DFT results

| crystal | symmetry | system | theory | remark | result |
|---|---|---|---|---|---|
| ordered Sn0.25Si0.75 | C2/m | Al_Sn, 1 of 8 replaced | r2SCAN | - | DOS within ~0.4 eV of EF 0.119 states/eV per atom |
| ScHfCu2 | P4/mmm | - | LAK | - | calculated band-gap energy 0.00 eV |
| CsRbI2 | R-3m | (11-20) surface, 5.4 Å film | revPBE | - | VBM depth below vacuum 4.99 eV |
| ordered InGaMg0.5Cd0.5O4 | Cm | - | LDA | - | formation energy from the elements -2.10 eV/atom |
| Au4CoCuSn2 | I4mm | - | PBEsol | - | formation energy from the elements 0.06 eV/atom |
| SrMg3Se4 | Pm-3m | - | rev-vdW-DF2 | - | mixing energy relative to MgSe and SrSe in the Fm-3m structure 124.1 meV atom⁻¹ |
| PdZnAl4 | I422 | (100) slab, film thickness 12.4 Å | LDA | doubtful: it includes the strain energy of another functional's geometry | surface energy 1.29 J/m^2 |
| ordered Sn2SbBr0.5Cl0.5 | P2/m | - | PBE | - | mixing energy relative to Sn2SbCl and Sn2SbBr in the R-3m structure 2.205 meV atom⁻¹ |
| ReAg2Cl6 | R-3 | neutral V_Re, 36-atom supercell, elemental reference states | PET-OMat-S (machine-learned potential) | not the ground state; doubtful: it includes the strain energy of another functional's geometry | defect formation energy 1.96 eV |
| W3GeSi5 | Fmm2 | (010) slab, film thickness 6.8 Å | optB86b-vdW | - | work function Φ 4.51 eV |
| BaCu2Ga | R-3m | (11-20) slab, film thickness 4.3 Å | SevenNet-l3i5 (machine-learned potential) | - | surface energy 0.66 J/m^2 |
| RuGa3 | P42/mnm | - | MS2 | - | calculated largest eigenvalue gap in the neighborhood of the Fermi level 0.349 eV; calculated gap between the highest occupied and lowest unoccupied levels 0.349 eV |